Calculated properties

* CrNiP in P-62m, S substituting for P (9-fold site), 1 in 9: r2SCAN electronic DOS in a window of about ±0.4 eV centered on the Fermi energy 0.318 states/eV per atom, spin polarisation of the electronic states near the Fermi level 33.07 %, total spin magnetic moment of the cell 27.64 μ_B, maximum atom-resolved spin moment 3.057 μ_B
* BaCaZn2Sn2 in P-3m1, neutral Sn-on-Zn antisite, 24-atom cell: r2SCAN+SOC electronic DOS in a window of about ±0.4 eV centered on the Fermi energy 0.225 states/eV per atom
* MnSnSe4, neutral Se-on-Sn antisite in a sheet, 36-atom cell: r2SCAN electronic DOS in a window of about ±0.4 eV centered on the Fermi energy 0.139 states/eV per atom, spin polarisation of the electronic states near the Fermi level 40.09 %, total spin magnetic moment of the cell 18 μ_B, maximum atom-resolved spin moment 3.419 μ_B
* Sn6Co4Ca, (001) thin film, ≈9-Å-thick layer with the outermost Sn substituted by Pb, indices in the ordered crystal's lattice basis: HSE06 (remark: doubtful: this k-mesh is coarse for a metal) work function Φ 4.2 eV
* AgSi2Bi2As in #9: OFR2 (remark: doubtful: it includes the strain energy of another functional's geometry) formation enthalpy 0.3 eV/atom
* 4H-stannic sulfide, As substitutional on Sn, 1 out of 8: r2SCAN+rVV10 unit cell dimension a 3.639 Å, unit-cell parameter c 11.95 Å, average distance from the impurity site to the 6 nearest atoms 2.522 Å, relative change in volume per atom -1.130 %
* ordered In0.6Al0.4As in #12, neutral missing In atom (site 2 of 2), 30-site supercell: LDA electronic DOS in a window of about ±0.4 eV centered on the Fermi energy 0.512 states/eV per atom
* Nb4Mo in I4/m, (110) surface, 5.1 Å film: mBEEF (remark: doubtful: it includes the strain energy of another functional's geometry) surface energy γ 2.5 J m-2
* Fe2BiLaO6 in #155: PBEsol (remark: doubtful: the cell and its end members may not have kept one structure) LaFeO3–BiFeO3 mixing energy (R-3c endmembers as reference) -2.251 meV per atom
* Hg4TeSO8 in #3: r2SCAN+D3(BJ) mean atomic volume 18 Å3/atom
* PtPd3Te8 in C2/m: HISS electronic DOS in a window of about ±0.4 eV centered on the Fermi energy 0.337 states/eV per atom
* RuSe2 in C2/m, sheet, 1 layer: LDA ionisation energy 5.0 eV
* Zn2Ni3Ba in #191: HSE06 electronic DOS in a window of about ±0.4 eV centered on the Fermi energy 0.307 states/eV per atom, modulus of rigidity (Hill average) 42.14 GPa, polycrystalline Young's modulus (Hill) 108.4 GPa, single-crystal elastic constant C11 127.6 GPa, single-crystal elastic constant C12 45.94 GPa, single-crystal elastic constant C13 66.62 GPa
* Au3Yb in #59, (100) surface plane, 9.9 Å thick film: BEEF-vdW work function Φ 4.2 eV
* ordered HgSe0.5Te0.5 in #31, (100) surface plane, 6.7 Å thick film: LDA computed minimum vertical band gap 0.647 eV
* monoclinic aluminum orthoniobate in #12, Ta substitutional on Nb, 1 out of 6: HSE06 computed largest energy gap near the Fermi level 5.162 eV, computed E_gap (HOMO-LUMO) 5.162 eV